{"formula": "rhombohedral Ag1 Ba1 Zn2", "sg": "R3m", "xc": "r²SCAN", "formation energy [eV per atom]": -0.21}
{"formula": "tetragonal Cd2 Ga1 Na1 O4", "sg": "I-42m", "xc": "r²SCAN", "theoretical widest gap near the Fermi level [eV]": 1.451, "theoretical gap between filled and empty levels [eV]": 1.451}
{"formula": "monoclinic ordered In0.375Ga0.125Al0.5As", "sg": "Pm", "xc": "HSE06", "formation energy [eV per atom]": -0.49}
{"formula": "rhombohedral Ag1 In1 S2", "sg": "R3m", "xc": "r²SCAN", "lattice constant a [Å]": 3.825, "lattice constant c [Å]": 20.76}
{"formula": "triclinic Mg1 Pb7 Se8", "sg": "P-1", "case": "point defect In(Pb) (site 3 of 4), 1/14 substitution", "xc": "HSE06", "theoretical widest gap near the Fermi level [eV]": 0.428, "theoretical gap between filled and empty levels [eV]": 0.000}
{"formula": "tetragonal F1 Mn1 O3 Sr2", "sg": "P4/nmm", "xc": "PBEsol", "remark": "not the ground state", "theoretical band gap [eV]": 0.00}
{"formula": "TiCu4ZnAl2", "sg": "P4/mmm", "case": "Au substituting for Zn, 1 in 4", "xc": "vdW-DF-cx", "density of states within about 0.4 eV of the Fermi level [states/eV per atom]": 0.421}
{"formula": "rhombohedral Al3 As6 In4 P1", "sg": "R3m", "case": "point defect Hg(In) (site 1 of 4), 1/12 substitution", "xc": "rMS-RPBEl", "remark": "doubtful", "net spin moment of the cell [μB]": 0.349, "largest spin moment on one atom [μB]": 0.040}
{"formula": "trigonal C2 Mo1 Nb2 Ta1", "sg": "P3m1", "case": "point defect Zr(Ta), 1/4 substitution", "xc": "PBEsol", "density of states within about 0.4 eV of the Fermi level [states/eV per atom]": 0.423}
{"formula": "rhombohedral Ba3 Ni1 O4", "sg": "R-3c", "case": "point defect Mn(Ni), 1/4 substitution", "xc": "r²SCAN+rVV10", "net spin moment of the cell [μB]": 11, "largest spin moment on one atom [μB]": 3.781}
{"formula": "hexagonal Hf5 In3", "sg": "P6_3/mcm", "xc": "MS0", "density of states within about 0.4 eV of the Fermi level [states/eV per atom]": 0.835}
{"formula": "ordered BiSbS1.5Se1.5", "case": "point defect P(Sb) (6-fold site) in a sheet, 1/12 substitution", "xc": "r²SCAN", "remark": "doubtful", "electron affinity [eV]": 4.39}
{"formula": "monoclinic ordered Mg0.25Zn0.75Se0.25S0.25Te0.5", "sg": "C2", "xc": "HSE06", "mean distance from Se to its 4 nearest neighbours [Å]": 2.529, "mean distance from S to its 4 nearest neighbours [Å]": 2.423}
{"formula": "V5Ir", "sg": "Cmmm", "case": "(010) surface, 6.2 Å film", "xc": "PBEsol", "surface energy [J/m²]": 3.44}
{"formula": "pyrite IrO2", "case": "point defect P(O), 1/16 substitution", "xc": "r²SCAN+D3(BJ)-ATM", "density of states within about 0.4 eV of the Fermi level [states/eV per atom]": 0.577}
{"formula": "BaIn2Ir4Sn4", "sg": "I-42m", "xc": "PBEsol", "theoretical widest gap near the Fermi level [eV]": 0.202, "theoretical gap between filled and empty levels [eV]": 0.202}
{"formula": "CaPdPtGe2", "sg": "I-4m2", "case": "(100) surface, 4.3 Å film", "xc": "HSE06", "remark": "doubtful: it includes the strain energy of another functional's geometry", "surface energy [J/m²]": 0.92}
{"formula": "Ti2PdSi2", "sg": "P4/mbm", "case": "(100) surface, 6.2 Å film", "xc": "HSE06", "work function [eV]": 3.78}
{"formula": "monoclinic Au2 Ba1 Cd1 Mg1", "sg": "C2", "xc": "SevenNet-l3i5 (machine-learned potential)", "shear modulus (Hill average) [GPa]": 12.47, "Young's modulus (Hill average) [GPa]": 34.18, "highest zone-centre vibration of the computed cell [cm⁻¹]": 223.6, "Poisson's ratio (Hill average)": 0.370, "longitudinal speed of sound in a polycrystal [km/s]": 2.688, "transverse speed of sound in a polycrystal [km/s]": 1.221}
{"formula": "tetragonal Hf1 Ni1 Pt1 Zn1", "sg": "I-4m2", "xc": "HSE12", "density of states within about 0.4 eV of the Fermi level [states/eV per atom]": 0.261}
{"formula": "Pd3CuGa2", "sg": "Ibam", "case": "(010) surface, 13.1 Å film", "xc": "MACE-MPA-0 (machine-learned potential)", "surface energy [J/m²]": 0.95}
{"formula": "β-MoGe2", "sg": "I4/mmm", "case": "Sc substituting for Ge, 1 in 18", "xc": "r²SCAN+SOC", "remark": "doubtful: it includes the strain energy of another functional's geometry", "substitution energy [eV]": -0.48}
{"formula": "FeNi2", "sg": "P-62m", "xc": "PBEsol", "density of states within about 0.2 eV of the Fermi level [states/eV per atom]": 0.940, "spin polarisation near the Fermi level [%]": -57.48, "shear modulus (Hill average) [GPa]": 79.83, "Young's modulus (Hill average) [GPa]": 213.3, "elastic constant C11 [GPa]": 369.9, "elastic constant C12 [GPa]": 163.0}
{"formula": "tetragonal ordered CsCdBr2.5Cl0.5", "sg": "I4/mmm", "xc": "PBEsol", "electron effective mass [electron masses]": 0.16}